{"formula": "tetragonal B1 Ca2 Pd6", "sg": "P4/mmm", "xc": "r²SCAN", "ΔEf [eV atom⁻¹]": -0.64}
{"formula": "half-Heusler LaAuPb", "xc": "r²SCAN", "ΔEf [eV atom⁻¹]": -0.88}
{"formula": "rocksalt CeAs", "xc": "GGA-PBE", "ΔEf [eV atom⁻¹]": -1.43, "measured": "formation enthalpy -68.9 kcal/mol (NaCl structure)"}
{"formula": "Ni9Bi3As8", "sg": "R-3m", "xc": "r²SCAN", "ΔEf [eV atom⁻¹]": -0.21}